formula	symmetry	method	result
orthorhombic AuFrO2	Cmcm, no. 63	r²SCAN+rVV10	electron density-of-states effective mass 4.0 m₀; N$_C$ (300 K) 2e+20 cm^-3; gap to the next-higher conduction band 0.00 eV; m$_h$* 2.3 m₀; valence-band density-of-states effective mass 5.5 m₀; effective density of states in the valence band at 300 K 3.2e+20 cm^-3
Na2CuMnBr6	P1	r²SCAN+U+rVV10	electron density-of-states effective mass 6.7 m₀; N$_C$ (300 K) 4.4e+20 cm^-3; energy separation to the next conduction band of the same spin 0.11 eV; separation between the spin-up and spin-down conduction band minima 3.39 eV; m$_h$* 9.5 m₀; valence-band density-of-states effective mass 4.4 m₀
Na$_2$SrMnI$_6$	R3	r²SCAN+U+rVV10	electron density-of-states effective mass 6.7 m₀; N$_C$ (300 K) 4.3e+20 cm^-3; energy separation to the next conduction band of the same spin 0.01 eV; m$_h$* 7.8 m₀; valence-band density-of-states effective mass 11 m₀; effective density of states in the valence band at 300 K 9.2e+20 cm^-3
MnTaV2O8	Cmmm	r²SCAN+U	electron density-of-states effective mass 1.4 m₀; N$_C$ (300 K) 4.1e+19 cm^-3; energy separation to the next conduction band of the same spin 0.61 eV; separation between the spin-up and spin-down conduction band minima 1.03 eV; m$_h$* 1.8 m₀; valence-band density-of-states effective mass 2.7 m₀
C$_4$H$_9$FeN$_2$O$_2$S	C2/m	r²SCAN+rVV10	electron density-of-states effective mass 19 m₀; N$_C$ (300 K) 2e+21 cm^-3; energy separation to the next conduction band of the same spin 0.38 eV; m$_h$* 31 m₀; valence-band density-of-states effective mass 12 m₀; effective density of states in the valence band at 300 K 1.1e+21 cm^-3
NaNiScF$_6$	P$\bar{3}$1c	r²SCAN+U	electron density-of-states effective mass 23 m₀; N$_C$ (300 K) 2.8e+21 cm^-3; energy separation to the next conduction band of the same spin 0.00 eV; separation between the spin-up and spin-down conduction band minima 0.73 eV; m$_h$* 47 m₀; valence-band density-of-states effective mass 27 m₀
BaSnSiS$_4$	P2$_1$/m	r²SCAN+rVV10	electron density-of-states effective mass 0.76 m₀; N$_C$ (300 K) 1.7e+19 cm^-3; gap to the next-higher conduction band 0.26 eV; m$_h$* 1.1 m₀; valence-band density-of-states effective mass 2.0 m₀; effective density of states in the valence band at 300 K 6.9e+19 cm^-3
Ba$_2$AgInTe$_5$	Cmc2$_1$	r²SCAN+rVV10	electron density-of-states effective mass 1.3 m₀; N$_C$ (300 K) 3.9e+19 cm^-3; gap to the next-higher conduction band 0.23 eV; m$_h$* 0.89 m₀; valence-band density-of-states effective mass 1.7 m₀; effective density of states in the valence band at 300 K 5.5e+19 cm^-3
CsMnInCl$_4$	P2$_1$/m	r²SCAN+U+rVV10	electron density-of-states effective mass 2.4 m₀; N$_C$ (300 K) 9.6e+19 cm^-3; energy separation to the next conduction band of the same spin 0.40 eV; m$_h$* 1.6 m₀; valence-band density-of-states effective mass 4.6 m₀; effective density of states in the valence band at 300 K 2.5e+20 cm^-3
KCO$_2$N$_5$	P2$_1$/c	DFT-r2SCAN	electron density-of-states effective mass 13 m₀; N$_C$ (300 K) 1.2e+21 cm^-3; gap to the next-higher conduction band 0.00 eV; m$_h$* 11 m₀; valence-band density-of-states effective mass 13 m₀; effective density of states in the valence band at 300 K 1.1e+21 cm^-3
ordered AgAlSe$_{1.5}$S$_{0.5}$	C2	DFT-r2SCAN	electron density-of-states effective mass 0.19 m₀; N$_C$ (300 K) 2.1e+18 cm^-3; gap to the next-higher conduction band 0.93 eV; m$_h$* 1.4 m₀; valence-band density-of-states effective mass 2.6 m₀; effective density of states in the valence band at 300 K 1e+20 cm^-3
Ba$_5$TaN$_5$	Pbcm	DFT-r2SCAN	electron density-of-states effective mass 0.50 m₀; N$_C$ (300 K) 8.9e+18 cm^-3; gap to the next-higher conduction band 0.24 eV; m$_h$* 3.9 m₀; valence-band density-of-states effective mass 4.2 m₀; effective density of states in the valence band at 300 K 2.1e+20 cm^-3
Cu$_2$MnSnSeS$_3$	Cm	DFT-r2SCAN	electron density-of-states effective mass 0.19 m₀; N$_C$ (300 K) 2.1e+18 cm^-3; energy separation to the next conduction band of the same spin 1.14 eV; m$_h$* 1.3 m₀; valence-band density-of-states effective mass 2.0 m₀; effective density of states in the valence band at 300 K 6.9e+19 cm^-3
BaO	P6$_3$/m	r²SCAN+rVV10	electron density-of-states effective mass 0.59 m₀; N$_C$ (300 K) 1.1e+19 cm^-3; gap to the next-higher conduction band 1.25 eV; m$_h$* 2.1 m₀; valence-band density-of-states effective mass 3.4 m₀; effective density of states in the valence band at 300 K 1.6e+20 cm^-3
K$_3$Cm(AsO$_4$)$_2$	P2$_1$/m	DFT-r2SCAN	electron density-of-states effective mass 0.48 m₀; N$_C$ (300 K) 8.4e+18 cm^-3; energy separation to the next conduction band of the same spin 0.30 eV; m$_h$* 9.5 m₀; valence-band density-of-states effective mass 13 m₀; effective density of states in the valence band at 300 K 1.2e+21 cm^-3
SrAl$_2$Cm$_2$O$_7$	I4/mmm	DFT-r2SCAN	electron density-of-states effective mass 1.4 m₀; N$_C$ (300 K) 4.3e+19 cm^-3; energy separation to the next conduction band of the same spin 0.34 eV; m$_h$* 2.7 m₀; valence-band density-of-states effective mass 7.0 m₀; effective density of states in the valence band at 300 K 4.7e+20 cm^-3